Relaxed structures from a DFT study of 4H-SiC (P63mc) with O on 6.25% of the Si sites (3.0×10²¹ cm⁻³); periodic array of neutral dopants, site beside 4 C (quasi-cubic), at the undoped r2SCAN lattice

They can include metastable forms, forms that only their symmetry keeps from distorting, and reference structures, such as a clean host or a free molecule. Many lattices were held, and may come from another functional.

A doped cell (16 C, 1 O and 15 Si atoms), relaxed in r2SCAN on the undoped crystal's lattice:
32
Lattice="6.1556 0 0 -3.0778 5.3309 0 0 0 10.0772" pbc="T T T"
Si -1.538 2.666 0.018
Si 2.97 5.269 0.062
C 2.5 0.453 1.721
C 1.642 1.939 1.721
C -1.446 2.719 1.906
C 2.883 5.218 2.107
Si 0.011 1.708 2.557
Si 3.219 1.859 2.608
Si -1.593 4.487 2.557
O 1.717 4.545 2.794
C 1.674 4.52 4.309
C 0.074 1.834 4.433
C -1.452 4.478 4.433
C 3.173 1.832 4.451
Si 3.167 0.04 4.999
Si 0.09 0.052 5.038
Si 1.618 2.723 4.999
Si -1.455 2.714 5.082
C 3.114 0.009 6.899
C 1.564 2.692 6.899
C 3.07 5.326 6.899
C -1.504 2.686 6.963
Si 1.527 0.882 7.49
Si 4.629 0.898 7.569
Si 0.034 3.574 7.577
Si 3.093 3.56 7.569
C 1.43 0.826 9.33
C 4.565 0.883 9.477
C 3.047 3.512 9.477
C 0.009 3.559 9.503
Si 2.975 0.041 10.043
Si 1.523 2.556 10.043

A doped cell (16 C, 1 O and 15 Si atoms), relaxed in r2SCAN on the undoped crystal's lattice:
32
Lattice="6.1556 0 0 -3.0778 5.3309 0 0 0 10.0772" pbc="T T T"
Si 1.607 2.686 0.026
Si 4.549 2.686 0.026
Si 0 5.166 0.075
O 3.078 5.122 0.299
C 3.078 5.168 1.812
C 1.529 2.57 1.894
C 4.626 2.57 1.894
C 0 5.236 1.92
Si 0 1.67 2.481
Si 3.078 1.701 2.521
Si -1.537 4.345 2.528
Si 1.537 4.345 2.528
C 0 1.751 4.406
C 3.078 1.751 4.406
C -1.559 4.428 4.406
C 1.559 4.428 4.406
Si 1.552 2.661 5.036
Si 4.604 2.661 5.036
Si 0 5.301 5.004
Si 0 0.002 5.078
C 0 5.315 6.846
C -1.568 2.73 6.921
C 1.568 2.73 6.921
C 0 0.099 7.015
Si 1.622 0.953 7.527
Si 4.533 0.953 7.527
Si 0 3.557 7.536
Si 3.078 3.674 7.649
C 2.205 1.151 9.272
C 3.95 1.151 9.272
C 0 3.44 9.446
C 3.078 3.782 9.675

A doped cell (Si15C16O), relaxed in r2SCAN on the undoped crystal's lattice:
{"group": "P3m1", "cell": {"a": 6.156, "c": 10.077}, "sites": [["C", "1a", 0, 0, 0.1885], ["C", "1a", 0, 0, 0.689], ["C", "1b", "1/3", "2/3", 0.9301], ["C", "1c", "2/3", "1/3", 0.4332], ["C", "3d", 0.0474, 0.5237, 0.1822], ["C", "3d", 0.1659, 0.3318, 0.4397], ["C", "3d", 0.3336, 0.1668, 0.939], ["C", "3d", 0.5011, 0.0021, 0.686], ["O", "1c", "2/3", "1/3", 0.2898], ["Si", "1a", 0, 0, 0.001], ["Si", "1a", 0, 0, 0.5024], ["Si", "1b", "1/3", "2/3", 0.7454], ["Si", "3d", 0.0003, 0.5001, 0.499], ["Si", "3d", 0.0029, 0.5014, 0.9981], ["Si", "3d", 0.1643, 0.3286, 0.2543], ["Si", "3d", 0.3338, 0.1669, 0.7502]]}
